Simulation summary

Hf15CaO31 in P1
functional: r²SCAN
distance to the next valence band: 0.03 eV

ZnYSbO in P4/nmm
functional: r²SCAN
distance to the next valence band: 0.00 eV

ScCa2SbO6 in P21/m
functional: r²SCAN
distance to the next valence band: 0.19 eV

Fr2S2 in Immm
functional: r²SCAN+rVV10
distance to the next valence band: 0.47 eV

ErHO in F-43m
functional: r²SCAN
distance to the next valence band: 2.41 eV

InAlS2 in C2/c
functional: r²SCAN+rVV10
distance to the next valence band: 0.83 eV

SnKFrO3 in C2/c
functional: r²SCAN
distance to the next valence band: 0.01 eV

PdKRbSe2 in Imm2
functional: r²SCAN+rVV10
distance to the next valence band: 0.18 eV